r2SCAN run on tetragonal BaYAu₂ [P4/mmm], 197Au Mössbauer spectrum finished: quadrupole splitting (QS) at the Au site = -0.75 mm/s, electric field gradient Vzz at Au = -7.06 ×10²¹ V/m², (Vxx − Vyy)/Vzz at the Au site = 0.00
r2SCAN + spin-orbit coupling run on rhombohedral Sc₃Ni₈Pt [R3m] finished: magnetocrystalline anisotropy K = 0.21 MJ/m³, MAE = 0.026 meV per magnetic atom
r2SCAN run on rhombohedral LaAlO₃ [R3̄c], nearest-neighbor Ca_La–Mg_Al pair (remark: a level of Ca_La–Mg_Al may be missing) finished: (0/2-) level relative to the valence band maximum = -0.15 eV
r2SCAN run on β-Ga2O3 [C2/m], Hf on Ga's site next to a vacancy of O (remark: Hf_Ga–v_O(+3) is lower with its parts further apart; Hf_Ga–v_O(+2) is lower with its parts further apart) finished: metastable (3+/2+) level relative to the valence band maximum = 2.10 eV
DD-RSH-CAM run on Ba3SrZn2W2O12 [R3m], V on Zn's site, site 3a at 0 0 0.12 (remark: further charges may be stable) finished: (2+/+) level relative to the valence band maximum = 2.94 eV, (2+/+) level's depth below the conduction band minimum = 2.63 eV, donor ionization energy (+/0) = 1.05 eV
r2SCAN + spin-orbit coupling run on tetragonal VMn₂Pd₉ [P4/mmm] finished: μ_orb of V (spins ∥ c) = 0.014 μB, μ_orb of Mn (spins ∥ c) = 0.013 μB, orbital moment of V for a-axis magnetisation = 0.005 μB, orbital moment of Mn for a-axis magnetisation = 0.013 μB
r2SCAN run on Ba2Ag4Sn3Sb [P-4m2] finished: universal elastic anisotropy (AU) = 0.14
r2SCAN+U run on monoclinic MgCoMn₃O₈ [Cm] finished: band gap pressure coefficient = -6.3 meV/GPa, calculated band gap volume deformation potential = 0.85 eV, calculated change in the smallest direct energy gap per unit volumetric strain = -0.50 eV, volume scaling exponent of the magnetic moment = 0.49, bulk modulus under hydrostatic loading = 136 GPa
r2SCAN run on tetragonal CrRhPt₂ [P4/mmm] finished: minimum unscreened plasma energy over polarizations = 6.52 eV, lowest plasmon excitation energy = 22.20 eV
r2SCAN with HSE06 band edges run on thortveitite-type Sc₂Si₂O₇, point defect Scᵢ, defect formation energy minimized over growth conditions (remark: further charges may be stable) finished: formation energy ΔEf with the Fermi level at the center of the bandgap = 1.20 eV
r2SCAN + spin-orbit coupling run on hexagonal Fe₃GaAs [P6̄m2] finished: μ_orb of Ga (spins ∥ c) = -0.005 μB, μ_orb of As (spins ∥ c) = 0.007 μB, orbital moment of Ga for a-axis magnetisation = -0.003 μB
r2SCAN run on Y3AuZn3 [Imm2], 197Au Mössbauer spectrum finished: quadrupole splitting (QS) at the Au site = 4.02 mm/s, electric field gradient Vzz at Au = 37.1 ×10²¹ V/m², (Vxx − Vyy)/Vzz at the Au site = 0.35
r2SCAN run on orthorhombic ordered Sr₀.₅Ca₀.₅Al₂O₄ [Imm2] (remark: signs depend on the cell's orientation) finished: SHG coefficient d32 = 0.47 pm/V, SHG coefficient d31 = 0.42 pm/V, SHG coefficient d33 = -0.29 pm/V
rVV10 run on CsCl-type TiCo finished: Ti spin moment = 0.03 μB, Co spin moment = 0.97 μB
r2SCAN with HSE06 band edges run on WIr contact to AlGaN₂ (101̄0) (remark: this method failed its lab check) finished: n-SBH = 1.96 eV, p-SBH = 2.22 eV
r2SCAN+rVV10 run on monoclinic Ca₂SbSe [C2/m] finished: luminous transmittance T_lum for a 10 nm thin film = 74 %
r2SCAN+rVV10 run on Pt₂Si (101) with an Au (001) overlayer finished: equilibrium wetting angle θeq = 53 degrees
r2SCAN+rVV10 run on Cd(OH)Cl [P63mc] finished: 1D u_rms(Cd) at 298 K = 0.132 Å, 1D u_rms(O) at 298 K = 0.113 Å, 1D u_rms(H) at 298 K = 0.192 Å, 1D u_rms(Cl) at 298 K = 0.124 Å
r2SCAN run on PdAuSb4 [P21/c], 197Au Mössbauer spectrum finished: quadrupole splitting (QS) at the Au site = -0.17 mm/s, electric field gradient Vzz at Au = -1.61 ×10²¹ V/m², (Vxx − Vyy)/Vzz at the Au site = 0.23
r2SCAN run on monoclinic Y₄CoIr [C2/c], 193Ir Mössbauer spectrum finished: quadrupole splitting (QS) at the Ir site = 2.25 mm/s, electric field gradient Vzz at Ir = 14.3 ×10²¹ V/m², (Vxx − Vyy)/Vzz at the Ir site = 0.33
r2SCAN + spin-orbit coupling run on orthorhombic Ni₁₄PdPt [Amm2] finished: μ_orb of Pd (spins ∥ c) = 0.012 μB, μ_orb of Pt (spins ∥ c) = 0.079 μB, orbital moment of Pd for a-axis magnetisation = 0.012 μB, orbital moment of Pt for a-axis magnetisation = 0.071 μB
r2SCAN run on rhombohedral Ag₃Sc₃NpS₈ [R3̄m] finished: formation energy per atom including spin-orbit coupling = -1.482 eV per atom
r2SCAN run on tetragonal La₂RuAu₃Al₄ [P4̄m2] finished: electric field gradient Vzz at Ru = -0.73 ×10²¹ V/m²
r2SCAN + spin-orbit coupling run on tetragonal HfRhPt₆ [P4/mmm] finished: magnetocrystalline anisotropy K = 1.24 MJ/m³, MAE = 0.96 meV per magnetic atom